Calculated properties

According to PBEsol on HSE06 geometries, a phosphorus–phosphorus defect pair (P_Si–P_Si) in quartz (silicon dioxide) (P3221) (charge state +1, total spin 1/2, approximate point group C1) (remark: this charge is never the stable one) has a total net spin on oxygen atoms of 0.47 electrons, a total net spin on phosphorus atoms of 0.52 electrons and a total net spin on silicon atoms of 0.01 electrons.

According to r2SCAN+rVV10//rev-vdW-DF2, the reaction Ru(CH3NC(CH3)NCH2)(Me-amd)(CO)2* → Ru(Me-amd)(CO)2* + CH3NC(CH3)NCH2* on Ru(10-11) (Me-amd: N,N'-dimethylacetamidinate) (remark: this method puts whole depositions too far uphill) has a ΔE_rxn (species adsorbed separately) of -0.93 eV.

According to HSE06 (relaxed in HSE06), a single F-for-O substitution in an amorphous oxide with cation composition In:Ga:Zn = 1:4:1 (O site with Ga–O = 1.82 Å, Zn–O = 1.96 Å and In–O = 2.08 Å before defect formation) (remark: a learned potential made the glass; not checked against measurements; one site in one model) has a transition level (-1/+1) below E_c of -0.31 eV.

According to PBE0-D3(BJ)/SMD//B3LYP-D4, the transformation of H2O2 plus Ge(OH)2(SiH3)2 into Ge(OH)2(OOH)(SiH3) plus SiH4 under aqueous conditions (non-ionized species at 1 mol·L⁻¹ in pure water, solvent not modeled explicitly) (remark: checked against only a few measurements) has a ΔG at 25 °C of -13.9 kJ/mol.

According to B2GP-PLYP-D3(BJ)//ωB97X-D3(BJ), the gas-phase ion-pair dissociation e⁻ + CF3Br → CF2Br⁺ + F⁻ + e⁻ (remark: not checked against measurements) has a thermochemical threshold E_th(0 K) of 10.09 eV.

At the one-shot HSE06 on r2SCAN+rVV10 orbitals and geometries level, a polar o-phase (Pca21) ZrO2 (101) film with 8 layers of metal ions and vacuum on both sides (polar axis [001], positive face: F⁻ added, negative face: O → F, 1 each per 37 Å²) (remark: not checked against measurements; the k-mesh can miss a band edge) shows an ionisation energy E_I on the P+ side of 7.54 eV, an ionisation energy I of the surface with negative bound charge of 8.22 eV, an EA (positive polar face) of 2.20 eV, a χ (P⁻ surface) of 2.87 eV and a calculated energy band gap (counting any surface states) of 5.34 eV.

At the HSE06 on r2SCAN geometries level, an O atom (bonded to 2 In and 1 Ga; to 3 In and 1 Ga without the defect; 1.46 Å from the defect) at interstitial H (charge +1; as a hydroxyl; nearest metals Ga at 2.4 Å, In at 2.7 Å, Ga at 2.8 Å, In at 2.9 Å and In at 3.1 Å) in indium gallium oxide (amorphous, 1 In per 1 Ga) (remark: such values missed their lab check; a learned potential made the glass; includes a lasting rearrangement of the glass) shows a C_Q (e²qQ/h) of ¹⁷O of 2.68 MHz.

At the r2SCAN level, an In atom (bonded to 6 O at 2.11 to 2.29 Å) in amorphous InGaZnO4 (defect-free, quenched sample 8) (remark: such values missed their lab check, which had only other elements; a learned potential made the glass) shows an indium-115 quadrupolar coupling C_Q of -187 MHz and an asymmetry parameter of the nuclear quadrupole interaction of 0.62.

According to PBEsol ΔSCF on r2SCAN+rVV10 geometries, a surface O atom (bonded to 3 Hf, and to Hf of the adsorbate; 1.2 Å below the adsorbate-free surface's top heavy atom) beside the adsorbed product of the step O-Hf(NEtMe)3* + O3 → O-Hf(NEtMe)2(NMeCHMe-OOOH)* (earlier: Hf(NEtMe)4 binds at O-H and loses NEtMe as HNEtMe) on OH-terminated m-HfO2(-111) (terminal OH: 2.3 nm⁻², bridging OH: 2.3 nm⁻²) (0.76 nm⁻² coverage) (remark: its lab check passed, but had no case like this; the product may have lower forms) has an O 1s core ionization energy (relative to the vacuum level of the surface with no adsorbate, calibrated using one experimental peak) of 535.33 eV and an O 1s chemical shift referenced to the substrate's own O 1s line of -0.02 eV.

At the ωB97M-V//ωB97X-D3(BJ) level, the gas-phase dissociation GaH(NMe2)⁺ → Ga(NMe2) + H⁺ (remark: not checked against measurements) shows an energy change on dissociation at 0 K of 8.19 eV.

At the HSE06 on r2SCAN geometries level, an In atom (bonded to 6 O at 2.13 to 2.24 Å) in In-Ga-Zn oxide (amorphous, 5:1:6 metal atomic ratio) (quenched structure 2, no defects) (remark: such values missed their lab check, which had only other elements; a learned potential made the glass) shows an indium-115 quadrupolar coupling C_Q of 84 MHz.

According to PBE0-D3(BJ)//ωB97X-D3(BJ), the gas-phase dissociation MoCp2Cl → MoCp2 + Cl (remark: not checked against measurements) has a BDE at 0 K of 3.46 eV.